Calculated properties

a (100)-oriented La2Ag2O5 surface (C2/m, #12) (6.1 Å film) was studied in hybrid DFT (HSE06), where its density of electronic states g(E) within roughly 0.2 eV on either side of the Fermi level equals 0.213 states/eV per atom. a (010)-oriented TaMo surface (C2/m, #12) (6.8 Å film) was studied in HISS+SOC, where its density of electronic states g(E) within roughly 0.2 eV on either side of the Fermi level equals 0.640 states/eV per atom.